Calculated properties

a shorted capacitor of polar (Pca21) Hf0.5Zr0.5O2 (001) between Ti-ended TiN(111) electrodes (8 cation planes thick, ordered alloy, rock-salt TiN strained to fit the film, abrupt single-domain model, polarization counted from cubic fluorite, polarized from bottom to top, with one O vacancy in the outermost layer at the top interface, one per 79 Å², neutral cell) was studied in LDA on r²SCAN+rVV10 geometries (remark: not checked against measurements; the film became distorted at an interface), where its uncorrected E<sub>form</sub> per vacancy with μ set by O<sub>2</sub> at 0 K equals 5.76 eV. a polar Pca2_1 Hf<sub>0.5</sub>Zr<sub>0.5</sub>O<sub>2</sub>(111) slab between the (0001) faces of two ruthenium electrodes shorted together (6 cation planes thick, ordered alloy, hcp Ru strained to fit the film, abrupt single-domain model, polarization counted from cubic fluorite, polarized from bottom to top, with one O vacancy just under cation plane 2 from the bottom (by its place in the cubic fluorite), on a site that is threefold in the bulk, one per 45 Å², neutral cell) was studied in PBEsol with a finer k-mesh on r²SCAN+rVV10 geometries (remark: not checked against measurements; the defect is spread over several sites), where its uncorrected E<sub>form</sub> per vacancy with μ set by O<sub>2</sub> at 0 K equals 4.75 eV.